Q: What does PW91 give for Na₄CaCS (P-6m2, No. 187) (remark: doubtful)?
A: The density of electronic states g(E) within roughly 0.2 eV on either side of the Fermi level is 0.120 states/eV per atom.

Task: estimate the r2SCAN result for Zr₅CN₄ (C2/m, No. 12) (-0.8% biaxial strain in the (100) plane).
Answer: density of electronic states g(E) within roughly 0.2 eV on either side of the Fermi level 0.290 states/eV per atom, ΔE vs. the undeformed cell 2.687 meV per atom and ⟨σ∥⟩ (tension positive) -4.196 GPa

Q: What does PBE give for ordered Sn₀.₂₅Ge₀.₇₅ (P-4m2, No. 115) (+2% biaxial strain in the (110) plane, other dimensions held)?
A: The density of electronic states g(E) within roughly 0.2 eV on either side of the Fermi level is 0.080 states/eV per atom, the ΔE vs. the undeformed cell is 8.024 meV per atom and the ⟨σ∥⟩ (tension positive) is 2.046 GPa.

Task: estimate the LDA result for TiHfCN (R3m, No. 160) (+1% uniaxial strain along [11-20]).
Answer: density of electronic states g(E) within roughly 0.2 eV on either side of the Fermi level 0.315 states/eV per atom and Fermi-surface average of vF 6.369 10⁵ m/s

Q: What does PBE give for InPb₄Te₅ (I4/mmm, No. 139) (-3% uniaxial strain along [100], other dimensions held) (remark: doubtful: the k-mesh, or the interpolation on it, may be too coarse)?
A: The density of electronic states g(E) within roughly 0.2 eV on either side of the Fermi level is 0.149 states/eV per atom.

Task: estimate the PBE result for a free-standing 2D crystal of TaS₂ (tantalum disulfide).
Answer: density of electronic states g(E) within roughly 0.2 eV on either side of the Fermi level 0.524 states/eV per atom and average two-dimensional elastic modulus E2D 90.91 N/m

Task: estimate the PBE+D3 result for AgBi (P4/mmm, No. 123).
Answer: density of electronic states g(E) within roughly 0.2 eV on either side of the Fermi level 0.391 states/eV per atom and Fermi-surface average of vF 11.49 10⁵ m/s

Q: What does WC give for NbW2C2N (P3m1) (+2% biaxial strain in the (0001) plane)?
A: The density of electronic states g(E) within roughly 0.2 eV on either side of the Fermi level is 0.237 states/eV per atom.

Task: estimate the rVV10 result for Ti₄VN₅ (R-3m, No. 166).
Answer: density of electronic states g(E) within roughly 0.2 eV on either side of the Fermi level 0.459 states/eV per atom

Task: estimate the PBE result for PdNiSi₂ (Pmc2₁, No. 26) (-1% biaxial strain in the (100) plane).
Answer: density of electronic states g(E) within roughly 0.2 eV on either side of the Fermi level 0.251 states/eV per atom, ΔE vs. the undeformed cell 1.665 meV per atom and ⟨σ∥⟩ (tension positive) -2.006 GPa

Q: What does PBEsol give for Pb₂ZrRuO₆ (R3m, No. 160) (at 8 GPa)?
A: The density of electronic states g(E) within roughly 0.2 eV on either side of the Fermi level is 0.309 states/eV per atom, the spin polarization near EF is -65.90 %, the largest local magnetic moment (spin contribution) is 1.003 Bohr magnetons and the enthalpy relative to the Fm-3m phase is -0.08 meV per atom.

Task: estimate the PBEsol result for PtNi₂ (P2/m, No. 10) (+1.5% biaxial strain in the (001) plane, other dimensions held).
Answer: density of electronic states g(E) within roughly 0.2 eV on either side of the Fermi level 1.640 states/eV per atom, spin polarization near EF -62.45 %, largest local magnetic moment (spin contribution) 0.760 Bohr magnetons, ΔE vs. the undeformed cell 8.981 meV per atom and ⟨σ∥⟩ (tension positive) 7.817 GPa